Calculations on a (110) slab of Mo2RuTi2 in I4/mmm (t_film = 6.5 Å) with r2SCAN yield an average DOS within approximately ±0.2 eV of the Fermi level of 0.809 states/eV per atom. With WC, we obtain for a (11-20) slab of Fe5Si in P-3m1 (t_film = 7.9 Å) an average DOS within approximately ±0.2 eV of the Fermi level of 0.879 states/eV per atom, a spin polarisation near the Fermi level of -27.73 % and a maximum site-projected spin moment of 2.544 μ_B. With PBEsol, we obtain for a (110) slab of AlNiS2 in I-42d (t_film = 5.5 Å) an average DOS within approximately ±0.2 eV of the Fermi level of 0.614 states/eV per atom, a spin polarisation near the Fermi level of -87.76 % and a maximum site-projected spin moment of 0.757 μ_B. With LDA, we obtain for B2Ir3 in Fdd2 an average DOS within approximately ±0.2 eV of the Fermi level of 0.591 states/eV per atom. Calculations on a (110) slab of CoHfRhSc in F-43m (t_film = 6.7 Å) with HSE06 (remark: doubtful) yield an average DOS within approximately ±0.2 eV of the Fermi level of 0.469 states/eV per atom. With PBEsol+SOC, we obtain for plutonium oxybromide in P4/nmm (remark: doubtful) an average DOS within approximately ±0.2 eV of the Fermi level of 1.787 states/eV per atom. Calculations on a (110) slab of Al2CaZn2 in P4/nmm (t_film = 4.1 Å) with PBEsol yield an average DOS within approximately ±0.2 eV of the Fermi level of 0.583 states/eV per atom. With HSE06, we obtain for a (001) slab of N4ScZr4 in I4/m (t_film = 9.1 Å) an average DOS within approximately ±0.2 eV of the Fermi level of 0.375 states/eV per atom. Calculations on a (111) slab of IrPt3 in Pm-3m (t_film = 13.5 Å) with HSE06 (remark: doubtful) yield an average DOS within approximately ±0.2 eV of the Fermi level of 1.129 states/eV per atom. With WC, we obtain for ordered Sn0.4Si0.2Ge0.4 in C2/m an average DOS within approximately ±0.2 eV of the Fermi level of 0.499 states/eV per atom. Calculations on a (11-20) slab of CN3Nb2V2 in P3m1 (t_film = 4.3 Å) with r2SCAN yield an average DOS within approximately ±0.2 eV of the Fermi level of 0.717 states/eV per atom. Calculations on a (010) slab of Ag4AuPd in C2/m (t_film = 8.1 Å) with LDA yield an average DOS within approximately ±0.2 eV of the Fermi level of 0.263 states/eV per atom. Calculations on Cu4Y in I4/mmm with r2SCAN-L yield an average DOS within approximately ±0.2 eV of the Fermi level of 0.440 states/eV per atom. With HSE06, we obtain for a (101) slab of AgLaY4 in P4/mmm (t_film = 10.4 Å) an average DOS within approximately ±0.2 eV of the Fermi level of 1.079 states/eV per atom. Calculations on a (100) slab of CaIn7Ir2 in I4/mmm (t_film = 4.6 Å) with PBEsol yield an average DOS within approximately ±0.2 eV of the Fermi level of 0.729 states/eV per atom. With PBEsol, we obtain for a (110)-oriented film of CoIr2Zn (thickness ~8 Å, Ru replacing the outermost Co atoms) an average DOS within approximately ±0.2 eV of the Fermi level of 1.245 states/eV per atom, a spin polarisation near the Fermi level of -15.62 % and a maximum site-projected spin moment of 1.204 μ_B.